Calculated properties

α-Al2O3 in R-3c, C on Al's site next to a vacancy of Al, charge 0, spin 1, about C1 symmetry, nucleus: Al with 6 O at 1.84 to 1.98 Å, 1.87 Å from the atom with the most spin
functional: PBEsol on HSE06 geometries
remark: the ground state is unsure
²⁷Al nuclear quadrupole coupling constant (NQCC): -2.56 MHz
net spin within the atom's Voronoi cell: -0.004 electrons

wurtzite aluminum nitride in #186, C substitutional on Al, charge +2, spin 1/2, about Cs symmetry, nucleus: Al with 4 N at 1.88 to 1.90 Å, 3.37 Å from the atom with the most spin
functional: PBEsol on HSE06 geometries
²⁷Al nuclear quadrupole coupling constant (NQCC): 1.75 MHz
net spin within the atom's Voronoi cell: 0.000 electrons